Calculated properties

adsorbed layer of F atoms on Si-terminated C54-TiSi2(111), cell cross-section 1.36 nm^2 by RPBE//rev-vdW-DF2 (remark: not checked against measurements; the surface itself rearranges; may be far too high, as forms that rebuild the surface were set aside) => adlayer formation energy per adsorbate at 15.4/nm², with gas-phase F2 as the reference state -3.58 eV, adlayer formation energy per adsorbate at 17.6/nm², with gas-phase F2 as the reference state -3.55 eV
atomic silicon overlayer on the molybdenum (321) surface, cell cross-section 1.11 nm^2 by rev-vdW-DF2 => integral formation energy per adsorbate at 13.5 nm⁻², SiH4(g)/H2(g) references -1.09 eV, integral formation energy per adsorbate at 16.2 nm⁻², SiH4(g)/H2(g) references -0.95 eV